Simulation summary

Task: estimate the r²SCAN result for Ce5NdN6 [C2/m].
Answer: Fermi-level DOS projected onto Ce 5d orbitals (per eV per Ce atom) 0.28, Fermi-level DOS projected onto Ce 4f orbitals (per eV per Ce atom) 1.70, Fermi-level DOS projected onto Nd 5d orbitals (per eV per Nd atom) 0.35 and Fermi-level DOS projected onto N 2p orbitals (per eV per N atom) 0.032